Calculated properties

| crystal | symmetry | system | functional | remark | activation energy of diffusion at a fixed vacancy concentration [eV] |
|---|---|---|---|---|---|
| RuSi | Pm-3m | Co migration by the vacancy mechanism, on Ru's site, paired with a vacancy of Ru | RPBE on r2SCAN geometries | the same calculation in r2SCAN missed its lab check; an upper bound | 3.28 |
| CNTi2 | I41/amd | vanadium diffusion via vacancies, alloy with ordered site occupancy, diffusing atom at a Ti lattice site, forming a pair with a missing Ti atom | optB86b-vdW on r2SCAN geometries | the same calculation in r2SCAN missed its lab check | 4.13 |
| tantalum disilicide | P6222 | Pd diffusion via vacancies, substituting for Si, as a complex with a vacant Si site | PBEsol on r2SCAN geometries | the same calculation in r2SCAN missed its lab check | 0.80 |
| V2AlC | P63/mmc | Cd migration by the vacancy mechanism, on Al's site, paired with a vacancy of Al | PBEsol on r2SCAN geometries | the same calculation in r2SCAN missed its lab check | 0.77 |
| AuAl2 | Fm-3m | Y migration by the vacancy mechanism, on Al's site, paired with a vacancy of Al | DFT-r2SCAN | this method missed its lab check; may not be converged with the cell's size | 0.50 |
| zirconium diboride | P6/mmm | Cd diffusion via vacancies, substituting for Zr, as a complex with a vacant Zr site | DFT-r2SCAN | this method missed its lab check; may not be converged with the cell's size | 5.08 |
| trimolybdenum silicide | Pm-3n | Ir diffusion via vacancies, substituting for Mo, as a complex with a vacant Mo site | RPBE on r2SCAN geometries | the same calculation in r2SCAN missed its lab check; an upper bound | 1.95 |
| RhAl | Pm-3m | Zn migration by the vacancy mechanism, on Rh's site, paired with a vacancy of Rh | optB86b-vdW on r2SCAN geometries | the same calculation in r2SCAN missed its lab check; an upper bound | 3.18 |
| vanadium nitride | P-6m2 | Fe diffusion via vacancies, substituting for V, as a complex with a vacant V site | RPBE on r2SCAN geometries | the same calculation in r2SCAN missed its lab check | 2.13 |
| titanium trialuminide | I4/mmm | Rh diffusion via vacancies, starting from Rh_Al + V_Al, lowest-energy pair with Rh moved to the Ti site | RPBE on r2SCAN geometries | the same calculation in r2SCAN missed its lab check | 0.85 |
| RuTi | Pm-3m | Rh diffusion via vacancies, substituting for Ru, as a complex with a vacant Ru site | RPBE on r2SCAN geometries | the same calculation in r2SCAN missed its lab check; an upper bound | 3.83 |
| rhodium silicide | Pnma | Ca diffusion via vacancies, substitutional on the Si site, paired with a Si vacancy, b < a < c setting | RPBE on r2SCAN geometries | the same calculation in r2SCAN missed its lab check; an upper bound | 0.66 |
| nickel disilicide | Fm-3m | Y diffusion via vacancies, substituting for Ni, as a complex with a vacant Ni site | DFT-r2SCAN | this method missed its lab check | 0.68 |
| AlOs | Pm-3m | Ag diffusion via vacancies, substituting for Os, as a complex with a vacant Os site | PBEsol on r2SCAN geometries | the same calculation in r2SCAN missed its lab check; an upper bound | 2.92 |
| MoP | P-6m2 | Fe migration by the vacancy mechanism, on P's site, paired with a vacancy of P | RPBE on r2SCAN geometries | the same calculation in r2SCAN missed its lab check; an upper bound | 1.71 |
| molybdenum monocarbide | P-6m2 | Bi diffusion via vacancies, substituting for C, as a complex with a vacant C site | DFT-r2SCAN | this method missed its lab check | 3.28 |